Computed values

orthorhombic PtSi in Pnma, Na substituting for Si, 1 in 16 / PET-MAD-S 1.6 (machine-learned potential) / substitution energy E_sub 0.52 eV
SrPd4Si in Pmma, Ba substituting for Sr, 1 in 4 / MACE-MPA-0 (machine-learned potential) / substitution energy E_sub 0.43 eV